Calculated properties

Calculations on HBr adsorbed on Mo(321) with an Br precoverage of 6.3 nm⁻² (1.11 nm² cell) with optB88-vdW//rev-vdW-DF2 (remark: the same calculation in rev-vdW-DF2 missed its lab check on clean surfaces) yield an adsorbate binding energy (negative = attractive) of -0.25 eV.

Calculations on a C atom (bonded to 3 H and N; C-N 1.49 Å) of intact adsorbed Ta(NMe2)5 on fluorinated monoclinic HfO2(-111) surface (18.3 F/nm²) (coverage 0.76 per nm²) with HSE06 ΔSCF on r²SCAN+rVV10 geometries (remark: its lab check passed, but had no case like this; the surface is metastable, as it has a lower form; a bond of the surface opens) yield a binding energy Eb of the carbon 1s level with respect to the vacuum level of the surface without adsorbates (calibrated to one measured line) of 292.21 eV.

With r²SCAN on r²SCAN+rVV10 geometries, we obtain for an F atom (in F5W; bonded to W, and to 2 La of the surface) of the adsorbed product of the step O-H* + WF6 → O-WF5* + HF on La2O3(0001) (hexagonal, hydroxylated, 10.0 OH/nm²) (coverage 0.83 per nm²) (remark: one of several forms of this termination; the surface is metastable, as it has a lower form; the product may have lower forms) a ground-state Bader charge of F of -0.76 e.

With HSE06 on r²SCAN+rVV10 geometries, we obtain for MoSe2 (2H polytype, P63/mmc) containing 6.7×10²⁰ V atoms per cm³ on 4.17% of its Mo lattice sites (bulk layered crystal, periodic array of neutral dopants, at the undoped r2SCAN+rVV10 lattice, no spin-orbit coupling) (remark: not checked against measurements) a rigid-band Fermi energy measured downward from the valence band edge of the dopant-free host at matched hole density of 0.303 eV and a Fermi-level DOS of the undoped crystal in the rigid-band approximation (RBA) at the same hole density p of 5e+21 per eV per cm³.

Calculations on an F atom (in HF, which has no bond to the surface; bonded to H; accepting 2 H bonds from O, donating an H bond to O) of reacted atomic F (turned into HF (with H from the slab, with no bond to the surface)) on (101) face of alpha-cristobalite SiO2 carrying 4.9 hydroxyls per square nanometre as single silanols (coverage 0.61 per nm²) with HSE06 ΔSCF on r²SCAN+rVV10 geometries (remark: not checked against measurements; other products may be lower; less sure, as electrons probably drifted into a level that the hole pulls down) yield a F 1s XPS chemical shift referenced to the F atom bonded to H in the free HF molecule of -1.77 eV.

Calculations on the band of the Si-N stretch of NH2 bonded to Hf and Si (4 modes per cell) at the reacting site after the step N-H* + HfCl4 → N-HfCl3* + HCl on β-Si3N4(0001) (NH2: 6.0 nm⁻², NH: 6.0 nm⁻²) (1.5 nm² cell) with rev-vdW-DF2 (remark: such values missed their lab check in r2SCAN+rVV10; the product may have lower forms) yield an intensity-weighted mean harmonic frequency of 779 cm-1.

With ωB97M-V/SMD//B3LYP-D4, we obtain for Si–N bond cleavage in Si(OH)3-N(CH3)SiH3 (a cluster model of SiCN) by H3PO4 in aqueous solution (3 further explicit waters, etchant at 1 mol/L, associative path) (remark: this method missed its lab check) a ΔGRC relative to isolated reactants (T = 25 °C) of 12.9 kJ mol⁻¹, a ΔG_TS1 relative to the sum of the isolated reactants (Si–O bond making, T = 25 °C) of 31.6 kJ mol⁻¹, a ΔG(INT) vs. separated reactants (adduct, 25 °C) of -3.5 kJ mol⁻¹ and a Gibbs free energy change from the separated reactants to the product complex at 25 °C of -52.1 kJ mol⁻¹.

Calculations on a Si atom (bonded to 4 O at 1.60 to 1.67 Å; 2.3 Å from the defect's centre; 1.7 Å into the amorphous SiO2 from the interface) at interstitial H (charge +1; 1.4 Å into the amorphous SiO2 from the interface) in a stack of o-HfO2(100) on a-SiO2 with HSE06 ΔSCF (remark: atoms' shifts narrowly missed their lab check; one small model of the interface; the frozen core made Si's shifts 12% too large in test molecules) yield a Si 2p chemical shift from the average binding energy in the bulk-like region of the amorphous SiO2 in the absence of the defect of 0.56 eV.

Calculations on the H-N pair (interstitial H and interstitial N) in Ru (P63/mmc) (96-site supercell, 2.75 Å apart, sharing 2 host neighbours, H beside 6 Ru, N beside 6 Ru) with DFT-r2SCAN (remark: not checked against measurements) yield a binding energy (positive for attraction) of -0.089 eV.

Calculations on the O_C–S_C complex in cubic C (Fd-3m, #227) (charge +1, spin 1/2, about Cs symmetry, nucleus: C with 4 C at 1.54 to 1.55 Å, 2.51 Å from the atom with the most spin, mean of 2 alike) with r²SCAN on HSE06 geometries (remark: in a test radical the isotropic part was over 25% off the all-electron value) yield an isotropic HFCC for ¹³C of 16.3 MHz and an anisotropic ¹³C HFC A_aniso (A∥ = A_iso + 2A_aniso) of 1.50 MHz.

Calculations on Hg on Al's site in alpha-Al2O3 (R-3c) (charge 0, spin 1/2, about C1 symmetry, nucleus: O with 4 Al at 1.84 to 2.00 Å, 6.01 Å from the atom with the most spin) with r²SCAN on HSE06 geometries yield a ¹⁷O quadrupole coupling constant of 2.04 MHz and a N↑ − N↓ in the atom's Voronoi cell of 0.025 electrons.

Calculations on Cl on O's site next to interstitial O in monoclinic ZrO2 (P21/c) (charge -2, spin 1/2, on the O site with 3 Zr at a mean 2.09 Å, about C1 symmetry, nucleus: O with 4 Zr at 2.12 to 2.28 Å, 2.12 Å from the atom with the most spin) with r²SCAN on HSE06 geometries yield a ¹⁷O quadrupole coupling constant of -0.37 MHz and a N↑ − N↓ in the atom's Voronoi cell of 0.061 electrons.

With r²SCAN with a full core hole, we obtain for an O atom (neighbours Ga at 1.81 Å (which has 5 O), Ga at 1.91 Å (5 O), Zn at 1.94 Å (5 O)) in amorphous In-Ga-Zn oxide (In:Ga:Zn = 1:4:1) (defect-free, quenched sample 4, 1 eV broadening, energy scale calibrated to ZnO's measured peak) (remark: such values missed their lab check; a learned potential made the glass) an O K-edge absorption onset at a cross section of 0.25 Mb of 532.65 eV, a center of mass of the O K-edge XAS spectrum between 528 and 548 eV of 538.61 eV, a location of the 1st of 3 maxima in the O K-edge absorption cross-section of 534.0 eV, an O K-edge absorption peak energy (2nd of 3 peaks) of 537.0 eV and a hν at O K-edge XAS peak 3 of 3 of 540.5 eV.

Calculations on atomic Ge on a single ZrS2 sheet (1T polytype, isolated adatom) with r²SCAN+rVV10 (remark: not checked against measurements; may depend on the cell and k-mesh) yield an adatom adsorption energy, E_ads = E(slab+atom) − E(slab) − E(atom) of -2.529 eV.

With r²SCAN+rVV10, we obtain for OH on S's site in free-standing monolayer MoSSe (Janus 2H) (remark: depends on the cell's size; such values missed their lab check) a (0/-) CTL above the VBM of 1.85 eV, a (0/-) CTL below the CBM of -0.19 eV and an ε(0/-1) vs. vacuum of -4.03 eV.

Calculations on the transition state of the gas-phase protolysis Ru(EtCp)(dmpd) + HCOOH → Ru(HCOO)(dmpd) + EtCpH (singlet path; EtCpH: 1-ethylcyclopentadiene, dmpd: 2,4-dimethylpentadienyl) with ωB97X-D3(BJ) yield a breaking Ru–C bond length of 2.19 angstrom, a Mayer bond index of the breaking Ru···C bond of 1.84, a breaking H–O bond length of 1.85 angstrom, a Mayer bond index of the breaking H···O bond of 0.09, a bond-forming Ru···O distance of 3.22 angstrom and a MBO(Ru···O) for the bond being formed of 0.12.